Simulation summary

According to HLE16, a neutral Te vacancy in Cs2PdTe2 (Pbam) (30-atom cell) has a theoretical occupied-unoccupied gap of 0.260 eV. According to PBE0, a N-for-O substitution (next to 3 Ga) in Ga2ZnGeO6 (P-3m1, no. 164) (substituted fraction x = 1/24) has a theoretical occupied-unoccupied gap of 1.730 eV, a net μ_spin per cell of 1 μB and a largest local magnetic moment (spin contribution) of 0.655 μB. At the DFT (LDA) level, a S-for-As substitution (site 4 of 7) in In8PAs7 (Cm, no. 8) (substituted fraction x = 1/21) shows a theoretical occupied-unoccupied gap of 0.000 eV. According to DFT (r2SCAN), manganese mercury sulfide (MnHg7S8) (P-4m2, no. 115) (widely separated impurity pair) has a theoretical occupied-unoccupied gap of 0.000 eV. According to optB88-vdW, a Bi-for-Sb substitution in GaIn4P3Sb2 (F222, no. 22) (substituted fraction x = 1/6) has a theoretical occupied-unoccupied gap of 0.000 eV. At the DFT-PBEsol level, a Br-for-S substitution (next to 2 Ca and 4 Sn) in calcium tin sulfide (CaSn3S4) (Cmmm, no. 65) (substituted fraction x = 1/16) shows a theoretical occupied-unoccupied gap of 0.000 eV. At the DFT (LDA) level, the neutral Sn vacancy in lead tin sulfide (Pb3SnS4) (R-3m, no. 166) (32-atom supercell) shows a theoretical occupied-unoccupied gap of 0.000 eV. At the r²SCAN+rVV10 level, In substituting for Hg (site 1 of 2) in CuHg2GaS4 (I-4) (1 in 8) shows a theoretical occupied-unoccupied gap of 0.000 eV. At the M05-2X level, a Pb-for-Ga substitution in GaSBr (Pmn21, no. 31) (substituted fraction x = 1/8) shows a theoretical occupied-unoccupied gap of 3.125 eV, a net μ_spin per cell of 1 μB and a largest local magnetic moment (spin contribution) of 0.298 μB. At the DFT-PBEsol level, an Au-for-Zn substitution (site 2 of 2) in zinc tantalum oxide (Zn3Ta2O8) (C2/c, no. 15) (substituted fraction x = 1/6) shows a theoretical occupied-unoccupied gap of 0.171 eV. At the DFT-PBEsol level, potassium copper nickel fluoride (K2CuNiF6) (I4/mmm, no. 139) shows a theoretical occupied-unoccupied gap of 0.000 eV. According to DFT (r2SCAN), a Pd-for-Sb substitution (6-fold site) in Sb4Te3 (R-3m, no. 166) (substituted fraction x = 1/16) has a theoretical occupied-unoccupied gap of 0.000 eV.